Q: What does one-shot HSE06 on r²SCAN+rVV10 orbitals and geometries give for a free-standing (100) slab of cubic (Fm-3m) ZrO2 with 2 cation layers (bare, held to its symmetry) (remark: not checked against measurements)?
A: The energy of the crystal that it was cut from relative to the bulk monoclinic (P21/c) phase is 174.4 meV per cation.